First-principles data

Within PBE0-D3(BJ)/SMD//B3LYP-D4, F⁻-induced Si–Ge bond scission in the SiGe model cluster SiH(SiH$_{3}$)$_{2}$-GeH$_{3}$ in water (3 added explicit waters, c(etchant) = 1 mol/L, along the associative path) (remark: this method missed its lab check) is found to have a ΔG$_{RC}$ relative to isolated reactants (T = 25 °C) of 33.0 kJ mol⁻¹, an activation free energy from the separated reactants to the first transition state (Si–F bond formation) at 25 °C of 61.4 kJ mol⁻¹, a Gibbs free energy of the first intermediate (adduct) relative to the separated reactants at 25 °C of 56.5 kJ mol⁻¹, a Gibbs free energy change at 25 °C from the separated reactants to the second intermediate, with the bond broken and a new group bonded to the central atom of 87.2 kJ mol⁻¹, a G(TS3) − ΣG(isolated reactants) for Si–O bond making with H transfer at 25 °C of 103.9 kJ mol⁻¹ and a G(product complex) − G(separated reactants) at 25 °C of 21.2 kJ mol⁻¹. Within ωB97M-V/C-PCM//B3LYP-D4, aqueous-phase scission of the gallium–antimony bond in Ga(OH)$_{2}$(H$_{2}$O)-SbH$_{2}$ (a molecular model for GaSb) by HCl (route starting with metal binding of the new group, in 1 M pre-associated etchant with 3 extra explicit solvent waters) (remark: this method missed its lab check; includes the metal's uptake of water; the metal may hold too few waters) is found to have a ΔG$_{RC}$ relative to isolated reactants (T = 25 °C) of -34.9 kJ mol⁻¹, an activation free energy from the separated reactants to the first transition state (Ga–Cl bond formation) at 25 °C of -32.3 kJ mol⁻¹, a ΔG for forming the first intermediate, with the bond unbroken and a new non-water ligand on the metal, from the separate reactants at 25 °C of -65.5 kJ mol⁻¹, a relative Gibbs energy of TS2 (2 H transfers, 25 °C, separated reactants = 0) of 48.4 kJ mol⁻¹, a G(INT2) − G(separated reactants) at 25 °C (bond intact, new non-aqua ligand on the metal) of 28.5 kJ mol⁻¹ and a Gibbs energy of the third transition state relative to the separated reactants (Ga-O forms and Ga-Sb breaks, 25 °C) of 27.7 kJ/mol. the Sn-O hydrolysis step in acidic wet etching of SnO$_{2}$ (modeled by the Sn(OH)$_{3}$-OSn(OH)$_{3}$ cluster) with aqueous H$_{3}$O⁺ (reactants plus 2 explicit H2O, etchant conc. 1 M, hydrolysis route) was studied in LC-ωPBE-D3(BJ)/SMD//B3LYP-D4 (remark: this method missed its lab check; includes the metal's uptake of water; the metal may hold too few waters; forms with a further bridge, which can be much lower, were left out), where its ΔG$_{RC}$ relative to isolated reactants (T = 25 °C) equals -78.7 kJ mol⁻¹, its ΔG‡ (Sn–O cleavage, 25 °C, vs. separated reactants) equals -23.1 kJ mol⁻¹ and its G(product complex) − G(separated reactants) at 25 °C equals -33.7 kJ mol⁻¹. Within DLPNO-CCSD(T)/CBS//B3LYP-D4 plus ωB97M-V/SMD solvation, the aqueous cleavage of the Si-C bond of Si(OH)3-CH2SiH3 (a cluster model of SiC or SiCO) by acid hydrolysis with H3O⁺ (no further explicit waters, etchant at 1 mol/L, direct path with no adduct) (remark: this method missed its lab check; with so few waters the separated reactants lie too high, so the etchant seems too reactive) is found to have a ΔG$_{RC}$ relative to isolated reactants (T = 25 °C) of -0.4 kJ mol⁻¹, a free energy of TS1 (H transfer) relative to isolated reactants at 25 °C of 128.6 kJ mol⁻¹, a free energy of the intermediate before bond cleavage with respect to the isolated reactants at 25 °C of 88.6 kJ mol⁻¹, a Gibbs energy of the second transition state relative to the separated reactants (Si-O forms and Si-C breaks, 25 °C) of 98.0 kJ/mol and a G(product complex) − G(separated reactants) at 25 °C of -28.5 kJ mol⁻¹. Within PBE0-D3(BJ)/SMD//B3LYP-D4, the aqueous-phase water attack that breaks the Si-O bond of the Si oxynitride model cluster Si(NH$_{2}$)(OH)$_{2}$-OSiH$_{3}$ (associative pathway in pure water, 3 extra explicit H2O) (remark: this method missed its lab check) is found to have a ΔG$_{RC}$ relative to isolated reactants (T = 25 °C) of 3.1 kJ mol⁻¹, a Gibbs free energy of the first transition state (Si-O bond formation and 2 H transfers) relative to the separated reactants at 25 °C of 48.5 kJ mol⁻¹, a Gibbs free energy of the intermediate (adduct) relative to the separated reactants at 25 °C of -10.3 kJ mol⁻¹, a free energy of the second transition state (Si–O bond breaking) relative to the isolated reactants at 25 °C of 55.3 kJ mol⁻¹ and a G(product complex) − G(separated reactants) at 25 °C of 9.0 kJ mol⁻¹. the aqueous cleavage of the Si-Si bond of Si(SiH3)3-SiH3 (a cluster model of silicon) by water (3 further explicit waters, in pure water, direct path with no adduct) was studied in ωB97M-V/C-PCM//B3LYP-D4 (remark: this method missed its lab check), where its ΔG$_{RC}$ relative to isolated reactants (T = 25 °C) equals 26.4 kJ mol⁻¹, its free-energy barrier from the infinitely separated reactants to the first TS at 25 °C (Si–O bond formation, Si–Si bond rupture and H transfer) equals 168.0 kJ mol⁻¹, its Gibbs energy with respect to the infinitely separated reactants of the intermediate with the bond cleaved and a new group attached to the centre at 25 °C equals 155.5 kJ mol⁻¹ and its G(product complex) − G(separated reactants) at 25 °C equals -18.0 kJ mol⁻¹. NH$_{3}$-facilitated water attack on cluster-modeled SiO$_{2}$ (Si(OH)$_{3}$-OSi(OH)$_{3}$) with Si-O bond rupture in an aqueous medium (3 added explicit waters, c(etchant) = 1 mol/L, along the associative path) was studied in LC-ωPBE-D3(BJ)/SMD//B3LYP-D4 (remark: this method missed its lab check), where its ΔG$_{RC}$ relative to isolated reactants (T = 25 °C) equals -1.2 kJ mol⁻¹, its ΔG$_{TS1}$ referenced to the separate reactants (Si–O bond making and H transfer, T = 25 °C) equals 48.2 kJ mol⁻¹, its Gibbs free energy of the intermediate (adduct) relative to the separated reactants at 25 °C equals 36.1 kJ mol⁻¹, its free energy of the second transition state (Si–O bond breaking) relative to the isolated reactants at 25 °C equals 55.6 kJ mol⁻¹ and its G(product complex) − G(separated reactants) at 25 °C equals 17.0 kJ mol⁻¹. Within PBE0-D3(BJ)/SMD//B3LYP-D4, the oxidation by aqueous H$_{2}$O$_{2}$ of the Si–Si bond in silicon modeled as a Si(OH)$_{3}$–SiH$_{3}$ cluster (3 additional explicit water molecules, 1 M etchant, stepwise oxidation) (remark: this method missed its lab check) is found to have a ΔG$_{RC}$ relative to isolated reactants (T = 25 °C) of 14.7 kJ mol⁻¹, a Gibbs free energy of the first intermediate (adduct) relative to the separated reactants at 25 °C of 67.1 kJ mol⁻¹, a G(INT2, adduct) − G(separated reactants) at 25 °C of 59.9 kJ mol⁻¹, a Gibbs energy of the third transition state relative to the separated reactants (Si-O forms, Si-Si breaks, O-O breaks and 2 H transfers, 25 °C) of 88.9 kJ/mol and a G(product complex) − G(separated reactants) at 25 °C of -515.3 kJ mol⁻¹. Within LC-ωPBE-D3(BJ)/SMD//B3LYP-D4, the aqueous cleavage of the Si-N bond of Si(NH2)(OH)2-N(SiH3)2 (a cluster model of silicon nitride) by HF2⁻ (3 further explicit waters, etchant at 1 mol/L, associative path) (remark: this method missed its lab check) is found to have a ΔG$_{RC}$ relative to isolated reactants (T = 25 °C) of 8.7 kJ mol⁻¹, an activation free energy from the separated reactants to the first transition state (Si–F bond formation) at 25 °C of 40.6 kJ mol⁻¹, a Gibbs free energy of the first intermediate (adduct) relative to the separated reactants at 25 °C of -5.4 kJ mol⁻¹, a Gibbs free energy of TS2 (Si–F bond formation) relative to the separated reactants at 25 °C of 22.8 kJ mol⁻¹, a G(INT2, adduct) − G(separated reactants) at 25 °C of -15.7 kJ mol⁻¹ and a ΔG(separated reactants → adduct IM3) at 25 °C of 39.7 kJ mol⁻¹. the oxidation of the Si–H bond in Si(OH)$_{2}$F-H by peracetic acid in aqueous solution (3 additional explicit water molecules, 1 M etchant, stepwise oxidation) was studied in LC-ωPBE-D3(BJ)/SMD//B3LYP-D4 (remark: this method missed its lab check), where its ΔG$_{RC}$ relative to isolated reactants (T = 25 °C) equals 15.7 kJ mol⁻¹, its ΔG$_{TS1}$ referenced to the separate reactants (Si–O bond making and H transfer, T = 25 °C) equals 47.2 kJ mol⁻¹, its Gibbs free energy of the intermediate (adduct) relative to the separated reactants at 25 °C equals 43.0 kJ mol⁻¹, its ΔG‡ of TS2 measured from the separated reactants at 25 °C (H–O formation with Si–H and O–O scission) equals 112.2 kJ mol⁻¹ and its G(product complex) − G(separated reactants) at 25 °C equals -436.8 kJ mol⁻¹. Within r2SCAN-D4/SMD//B3LYP-D4, water attack facilitated by H$_{2}$SO$_{4}$(aq) on the SiN_x model cluster SiF$_{3}$-NHSiH$_{3}$ with rupture of the Si–N bond (microsolvated by 3 additional H2O, c(preassociated etchant) = 1 mol/L, associative path) (remark: this method missed its lab check) is found to have a ΔG$_{RC}$ relative to isolated reactants (T = 25 °C) of 25.0 kJ mol⁻¹, an activation free energy from the separated reactants to the first transition state (Si–O bond formation) at 25 °C of 42.9 kJ mol⁻¹, a Gibbs free energy of the first intermediate (adduct) relative to the separated reactants at 25 °C of 15.5 kJ mol⁻¹, a ΔG‡(TS2, H transfer) measured from the separated reactants at 25 °C of 15.8 kJ mol⁻¹, a G(INT2, adduct) − G(separated reactants) at 25 °C of 15.6 kJ mol⁻¹ and a ΔG‡ for Si-O bond formation via TS3 measured from the separated reactants at 25 °C of 16.7 kJ mol⁻¹. Within PBE0-D3(BJ)/SMD//B3LYP-D4, the SiH$_{3}$–OSiH$_{3}$ + H2O reaction in aqueous solution (Si–O cleavage, cluster model of hydrogen silsesquioxane) (associative pathway in pure water, 3 extra explicit H2O) (remark: this method missed its lab check) is found to have a ΔG$_{RC}$ relative to isolated reactants (T = 25 °C) of 23.5 kJ mol⁻¹, a Gibbs free energy of the intermediate (adduct) relative to the separated reactants at 25 °C of 79.4 kJ mol⁻¹ and a G(product complex) − G(separated reactants) at 25 °C of 24.0 kJ mol⁻¹.